Simulation summary

YGeTe3 [R-3] by r²SCAN+D4 => electron effective mass 0.62 m_0
GaIn2FeSe4 [P1] by r²SCAN+rVV10 => electron effective mass 2.73 m_0
Zr2N2ICl [R3m] by r²SCAN+rVV10 => electron effective mass 0.83 m_0
In3AlAsP3 [Pmm2] by DFT (r2SCAN) => electron effective mass 0.12 m_0
ScAuRb2I6 [Fm-3m] by r²SCAN+rVV10 => electron effective mass 0.41 m_0
LaPbNaSe3 [Cmcm] by DFT (r2SCAN) => electron effective mass 0.23 m_0
Cu3GaTe2I2 [P-4m2] by r²SCAN+rVV10 => electron effective mass 0.17 m_0
ScOI [R-3m] by r²SCAN+D4 => electron effective mass 1.57 m_0
V2ZrRb2O8 [P-3] by DFT (r2SCAN) => electron effective mass 2.08 m_0
Al2CuKSeS3 [Ama2] by r²SCAN+rVV10 => electron effective mass 0.32 m_0
Li8GeO6 [Cm] by DFT (r2SCAN) => electron effective mass 0.61 m_0
AgScSe2 [P-421m] by DFT (r2SCAN) => electron effective mass 1.18 m_0
AlZn4PS4 [I-4] by DFT (r2SCAN) => electron effective mass 0.21 m_0
InI [Fm-3m] by r²SCAN+rVV10 => electron effective mass 0.29 m_0
BiYAg2S4 [R-3m] by DFT (r2SCAN) => electron effective mass 0.23 m_0
TaCu3Se3S [R3m] by DFT-PBE => electron effective mass 1.20 m_0
Re3Se4Cl [P-1] by r²SCAN+rVV10 => electron effective mass 1.81 m_0
Ag3NaO2 [Ibam] by DFT (r2SCAN) => electron effective mass 1.05 m_0
TaBiSr2O6 [P2_1] by DFT (r2SCAN) => electron effective mass 1.39 m_0
rhombohedral perovskite NbKO3 by DFT (r2SCAN) => electron effective mass 1.03 m_0
Bi2CaSb2O9 [Fmm2] by DFT (r2SCAN) => electron effective mass 0.49 m_0
CuGe2P3 [Cc] by DFT (r2SCAN) => electron effective mass 0.21 m_0
GaBr3 [P6_3/mmc] by r²SCAN+D4 => electron effective mass 1.13 m_0
double perovskite MoZnBa2O6 by DFT (r2SCAN) => electron effective mass 1.59 m_0
BiNaF4 [I4_1/a] by DFT (r2SCAN) => electron effective mass 1.19 m_0
defect chalcopyrite HgGa2S4 [I-4] by r²SCAN+rVV10 => electron effective mass 0.22 m_0
MnLi2Br4 [I-4] by r²SCAN+U => electron effective mass 0.41 m_0
BiAgSCl2 [Cmcm] by DFT (r2SCAN) => electron effective mass 0.39 m_0
Hg2AgSbBr2 [I-42d] by DFT (r2SCAN) => electron effective mass 0.14 m_0
Mg2P2Se6 [P-31m] by r²SCAN+rVV10 => electron effective mass 0.58 m_0
SnRa3S4 [Cmc2_1] by r²SCAN+rVV10 => electron effective mass 0.88 m_0
Al2SrTe4 [I422], carriers: electrons by HSE06 with spin-orbit coupling where it matters => electron effective mass 0.29 m_0